{"compound": "MeSO3H adsorbed on bare Cu(111)", "system": "undissociated, 1.14 molecules/nm²", "method": "r2SCAN+rVV10 in VASP", "remark": "this method missed its lab check", "E_ads (negative for stable adsorption) [eV]": -0.72}
{"compound": "NiI2 adsorbed on δ-Ni2Si(100) (b < a < c setting) with Ni termination", "method": "rev-vdW-DF2", "remark": "this method missed its lab check; some starts fell apart, so it may be short-lived", "adsorption energy (negative values indicate binding) [eV]": -4.72, "energy of formation from Ni(s), HI(g) and H2(g) [eV]": -3.83}